First-principles data

monoclinic HfO2 in P21/c, P on O's site, on the O site with 3 Hf neighbours at a mean 2.08 Å, net spin 0 μB at charge +1 and 1 μB at charge 0 by DD-r2SCAN (remark: it has rearranged away from the named sites; a lower electronic state was found; one charge is never the lowest (negative U); the carrier changes its orbital on the way; such barriers missed their lab check, and real ones can be far lower) => Marcus barrier for electron capture in charge state +1 0.02 eV
Si (elemental silicon), interstitial nitrogen atom (N_i), net spin moment: 1 μB for charge 0, 0 μB for charge -1, metastable defect configuration for charge 0 by DFT-HSE06 (remark: such barriers missed their lab check, and real ones can be far lower) => Marcus barrier for electron capture in charge state 0 0.74 eV